The reaction HfCp(NMe2)3 → Hf(C5H5)(NMe2)2* + NMe2* (HfCp(NMe2)3 = (cyclopentadienyl)tris(dimethylamido)hafnium) at a full inhibitor layer of octylphosphonic acid (bound by OctPO3H2 → PC8H18O3* + ½ H2; 5.4 per nm²), less one molecule per cell, on clean W(110) surface (1.48 nm² cell) was studied in r2SCAN+rVV10 (remark: not checked against measurements; a surface atom is drawn up, over an unknown barrier; from a constrained structure, not a true saddle; the inhibitors move aside, over an unknown barrier; the reference layer relaxed to a lower form), where its E_TS − E(separated reactants) equals 8.73 eV, its activation energy from the adsorbed state equals 9.41 eV and its inhibitor-induced shift in transition-state energy (inhibited minus uninhibited surface, each at its best site) equals 11.70 eV.
Within rev-vdW-DF2//r2SCAN+rVV10, the reaction MoOCl4* + H2 → MoHOCl3* + HCl on amorphous Ta2O5 substrate (OH coverage 4.7 nm⁻²) bearing the MoCl4* and Cl* fragments of MoCl5 in a relaxed configuration where Mo has pulled one O off the surface (1.27 nm² cell) (remark: not checked against measurements; one patch of a glass that a learned potential made; the precursor's own reaction is doubtful; the reference surface relaxed to a lower form; the slab has a lower form) is found to have an activation energy from the adsorbed state of 1.20 eV, an E_TS − E(separated reactants) of 1.12 eV, a reaction energy before product desorption, relative to the separated reactants of 0.81 eV, an energy of the separated products relative to the separated reactants of 1.23 eV and a gaseous product desorption energy of 0.42 eV.
A complex of a Ga-on-Zn antisite and a native O interstitial (Ga_Zn–O_i) in monoclinic indium gallium zinc oxide (No. 10) (Ga and Zn ordered in rows, charge 0, spin 1/2, about C1 symmetry, nucleus: Zn with 6 O at 2.00 to 2.29 Å, 2.29 Å from the atom with the most spin) was studied in hybrid DFT (HSE06) (remark: this charge is never the stable one; the isotropic part lacks core polarization), where its ⁶⁷Zn principal hyperfine coupling constant (smallest in magnitude) equals -6.44 MHz, its principal component of A(⁶⁷Zn) with the second-largest absolute value equals -11.8 MHz and its largest-magnitude principal value of the ⁶⁷Zn hyperfine tensor equals -13.9 MHz.
Within r2SCAN+rVV10//rev-vdW-DF2, the cyclo[C(CH2CH3)CH2CHCHCHCH] surface species on ruthenium (10-11) (remark: the same calculation in rev-vdW-DF2 missed its lab check) is found to have a ΔE_form (ref. CH4(g) and H2(g)) of 5.38 eV.
Within optB88-vdW//rev-vdW-DF2, an adlayer of atomic P on Rh(211) (1.07 nm² cell) is found to have a mean energy of formation per adsorbate from PH3(g) and H2(g) at 13.1 per nm² of -1.45 eV.
Within r2SCAN+rVV10, Ti(OEt)4 adsorbed on α-cristobalite SiO2(101) with 4.9 single silanols per nm² (coverage 0.61 per nm², intact) is found to have a net atoms-in-molecules (Bader) charge on the adsorbate of 0.06 e and an E_vac(after adsorption) − E_vac(before adsorption) of -0.23 eV.
Within r2SCAN-D4/SMD//B3LYP-D4 with no outer waters, the aqueous conversion of [CeF(H2O)7]³⁺ (square antiprismatic, singlet) to [CeF(H2O)6]³⁺ (pentagonal bipyramidal, singlet) (balanced by liquid water) (remark: not checked against measurements) is found to have a standard Gibbs free energy change at 25 °C of 19.3 kJ mol⁻¹.
Within DFT-PBEsol, ZrO2:Zn (3.12 cat%) in the monoclinic P21/c phase with compensating V_O on 1.56% of sites (stress-free, one quasi-random Zr31ZnO63 cell) is found to have an orientationally averaged static dielectric constant, clamped cell of 20.5, a lowest principal static κ at fixed strain of 17.0, an intermediate principal component of the static permittivity tensor (clamped) of 21.4 and a largest principal static ε_r at constant strain of 23.0.
Within LC-ωPBE-D3(BJ)/SMD//B3LYP-D4, wet-chemical oxidation of the Ge-H bond in GeH(GeH3)F-H (cluster model for Ge) with an aqueous H2O2 solution (3 further explicit waters, etchant at 1 mol/L, an alternative to the lowest path found, one-step oxidation) (remark: this method missed its lab check; ωB97M-V's barriers for Ge and SiGe are far above those from measured etch rates) is found to have a largest free energy barrier at 25 °C measured from the reactants or any preceding minimum of 197.6 kJ mol⁻¹.
Within r2SCAN+rVV10, Ca-doped tetragonal (P42/nmc) Hf0.25Zr0.75O2 with Ca on 3.12% of cation sites and compensating vacancies on 1.56% of O sites (stress-free, one quasi-random Zr24Hf7CaO63 cell) is found to have a volume per cation of 33.50 Å³.
rutile TiO2 with 1 Ti replaced by Al and 1 O by Cl in a supercell of 16 formula units (lowest arrangement found, stress-free, space group Cm, the ideal rutile cell's axes a ≤ b, single domain at 0 K and fixed strain) was studied in r2SCAN+rVV10 with PBEsol's Born charges and ε∞ (remark: this method missed its lab check; the rutile cell can't hold a distortion that may lower it; a very soft mode makes the permittivity uncertain along one axis; the cell is polar, so this may be a frozen ferroelectric's response; undoped rutile TiO2 comes out much too soft), where its min. principal dielectric constant (static) equals 55.5, its middle eigenvalue of the static dielectric tensor equals 138 and its largest principal static dielectric constant equals 550.
the aqueous cleavage of the Si-N bond of Si(OH)F2-NHSiH3 (a cluster model of silicon nitride) by HF (3 further explicit waters, etchant at 1 mol/L, associative path) was studied in PBE0-D3(BJ)/SMD//B3LYP-D4 (remark: this method missed its lab check), where its ΔG of the reactant complex vs. separated reactants (25 °C) equals 16.4 kJ mol⁻¹, its first transition-state Gibbs energy referenced to infinitely separated reactants (silicon–fluorine bond formation and 2 hydrogen transfers, 25 °C) equals 36.3 kJ mol⁻¹, its G(first intermediate, adduct) − G(separated reactants) at 25 °C equals 8.8 kJ mol⁻¹, its ΔG of TS2 vs. separated reactants (H transfer, 25 °C) equals 12.6 kJ mol⁻¹, its relative Gibbs energy of the adduct INT2 (25 °C, separated reactants as zero) equals -14.0 kJ mol⁻¹ and its Gibbs free energy change from the separated reactants to the product complex at 25 °C equals -40.7 kJ mol⁻¹.